DFT results

gaseous NiH2, name: nickel dihydride / PBE0-D3(BJ)//ωB97X-D3(BJ) (remark: not checked against measurements; a ground state's spin is unsure) / vertical IE 9.80 eV / adiabatic ionisation energy to the rearranged cation 7.37 eV / electron affinity (vertical) 1.19 eV / adiabatic electron affinity (AEA) 1.70 eV